First-principles data

crystal & symmetry & case & method & remark & result \\
\hline
tetragonal Cs$_2$TeCl$_4$Br$_2$ & I4/mmm & - & HISS & - & V/N 35.1 Å³ per atom \\
trigonal Hf-Nb-Al compound Hf$_3$NbAl$_2$ & P$\bar{3}$m1 & - & PBEsol & - & bulk modulus B 129 GPa \\
AuNi2Si & I4/mcm & - & r2SCAN & - & electrical resistivity at 300 K 18.7 μΩ cm \\
NaLaHfO4 & P4/nmm & on the lattice of NaLaTiO4 & DD-r2SCANH & - & theoretical band gap 5.92 eV \\
rhombohedral MgGeTe$_2$ & R$\bar{3}$m & - & AM05 & without LO-TO splitting & highest optical phonon frequency at Γ 216 cm-1 \\
rhombohedral Ta$_2$VMoC$_4$ (tantalum vanadium molybdenum carbide) & R3m & - & PBEsol & - & elastic modulus C$_{33}$ 557.1 GPa; elastic modulus C$_{44}$ 233.2 GPa; Poisson's ratio from the Hill-averaged bulk and shear moduli 0.246; longitudinal sound speed in the polycrystalline material 7.344 km/s; polycrystalline transverse sound velocity 4.264 km/s; θ$_D$ from the mean sound velocity 649.0 K \\
Mg5HgO6 & Amm2 & - & PET-MAD-S 1.6+D3(BJ) (machine-learned potential) & - & minimum optical phonon frequency ω$_{min}$ at the Γ point (imaginary modes negative) 30.88 cm-1 \\
cubic Sc$_3$CuO (scandium copper oxide) & Pm$\bar{3}$m & - & PBEsol & - & orientationally averaged unscreened plasma frequency 2.693 eV; direction-averaged resistivity scaling figure of merit (ρ$_{0λ}$) 16.36 10⁻¹⁶ Ω m²; Poisson's ratio from the Hill-averaged bulk and shear moduli 0.250; longitudinal sound speed in the polycrystalline material 6.694 km/s; polycrystalline transverse sound velocity 3.863 km/s; θ$_D$ from the mean sound velocity 509.7 K \\